| compound | symmetry | method | magnetic moment [μB per atom] | observed |
|---|---|---|---|---|
| Sr₄CaFe₂O₆S₂ | P-4m2, no. 115 | r2SCAN | 0.00 | - |
| CuPtO₂ | Pmna, no. 53 | r²SCAN+U | 0.00 | - |
| BaMg₃Cu | Pm-3m, no. 221 | r2SCAN | 0.18 | - |
| NaAgTcF₆ | P-31c, no. 163 | r2SCAN | 0.00 | - |
| V4WCr5 | P4/mmm | r2SCAN | 0.00 | - |
| Li₄Ni₅Co₃O₁₆ | Cm, no. 8 | r²SCAN+U | 0.04 | - |
| Co₃Ir | I4/mmm, no. 139 | r2SCAN | 1.72 | - |
| La3Fe7B2 | R-3m | r2SCAN | 0.00 | - |
| CsRa2Cr2F11 | I4/mmm | r²SCAN+U | 0.00 | - |
| MnPdCuGa | F-43m, no. 216 | r2SCAN | 1.04 | - |
| AmHg₂Cd | Fm-3m, no. 225 | r2SCAN | 0.00 | - |
| NaAgFeF6 | P42nm | r²SCAN+U | 0.44 | - |
| CsNaOsCl₆ | C2, no. 5 | r²SCAN+rVV10 | 0.00 | - |
| ZrNbO₄ | P2₁/c, no. 14 | r2SCAN | 0.00 | - |
| V₄Ru₅Ge | P4/mmm, no. 123 | r2SCAN | 0.34 | - |
| FeNi₄Cu₂ | C2/m, no. 12 | r2SCAN | 0.77 | - |
| BaIrO₃ | P6₃/mmc, no. 194 | r2SCAN | 0.00 | BaIrO3 (9R, C2/m): saturation moment per atom = 0.006 μB (single crystal, weak ferromagnetism, approximate, below Tc) |
| Sr₂ZrNbO₆ | P4/mmm, no. 123 | r2SCAN | 0.00 | - |
| Tl₃Sr₂US₆ | C2/m, no. 12 | r²SCAN+rVV10 | 0.00 | - |
| FrGdCuS₃ | Cmcm, no. 63 | r²SCAN+rVV10 | 1.00 | - |
| CuZrTiS4 | Imma | r2SCAN | 0.10 | - |
| Tl₃LaNp₂Se₆ | C2/m, no. 12 | r²SCAN+rVV10 | 0.67 | - |
| Cs₄LiCa₃Br₁₂ | Im-3m, no. 229 | r²SCAN+rVV10 | 0.05 | - |
| Ca2UF8 | I4/mmm | r²SCAN+U | 0.18 | - |